RPBE gives ordered Sn$_{0.5}$Ge$_{0.5}$N(0 1 0) surface in Ima2 (11.7 Å thick film) an ionisation energy of 4.20 eV.
PBE0@PBE predicts that the (110) surface of SnSiO4 in C2221 (10.2 Å film) has an ionisation energy of 10.12 eV.
DFT (PBE) predicts that the (11-20) facet of scandium zinc indium oxide ScZnInO$_{4}$ in R3m (8.6 Å thick film) has an ionisation energy of 5.39 eV.
DFT-LDA gives the (1 1 0) facet of cesium mercury oxide Cs$_{2}$HgO$_{2}$ in I4/mmm (12.8 Å thick film) an ionisation energy of 3.83 eV.
r2SCAN meta-GGA gives an atomically thin sheet of titanium tin sulfide TiSn$_{2}$S$_{6}$ in C2/m (layer number N = 1) an ionisation energy of 6.74 eV.
DFT (PBEsol) gives the (11-20) facet of indium scandium aluminum arsenide In$_{2}$ScAlAs$_{4}$ in P3m1 (10.6 Å thick film) an ionisation energy of 5.05 eV.
DFT (PBE) gives a neutral N-on-B antisite defect in a sheet of BN (32-site supercell) an ionisation energy of 4.49 eV.
RPBE+D3 predicts that an atomically thin sheet of ordered Bi$_{2}$Te$_{1.5}$Se$_{1.5}$ has an ionisation energy of 5.56 eV.
DFT (PBE) gives wurtzite SiC(10-10) surface (H-passivated thin film, t = 13.3 Å) an ionisation energy of 4.94 eV.
DFT-LDA gives ordered Mg$_{0.25}$Cd$_{0.25}$Zn$_{0.5}$O(11-20) surface in P3m1 (6.5 Å thick film) an ionisation energy of 6.18 eV.
vdW-DF-C09 predicts that the (0 0 1) facet of strontium zinc oxide SrZnO$_{2}$ in Pnma (5.6 Å thick film) has an ionisation energy of 5.16 eV.
DFT-LDA predicts that a thin (11-20)-oriented layer of cadmium sulfide CdS (thickness t ≈ 8 Å) has an ionisation energy of 6.30 eV.
HSE06@PBE predicts that ordered In$_{0.5}$Ga$_{0.5}$P$_{0.5}$As$_{0.5}$(0 1 0) surface in Cm (6.2 Å thick film) has an ionisation energy of 5.71 eV.
optB88-vdW gives ordered In$_{0.4}$Ga$_{0.4}$Al$_{0.2}$P(0 1 0) surface in Imm2 (6.0 Å thick film) an ionisation energy of 5.27 eV.
DFT-LDA gives Na$_{4}$H$_{3}$F(1 1 0) surface in P4/mmm (4.8 Å thick film) an ionisation energy of 4.54 eV.
TPSS predicts that antifluorite Li$_{2}$S(1 1 1) surface (9.9 Å thick film) has an ionisation energy of 4.72 eV.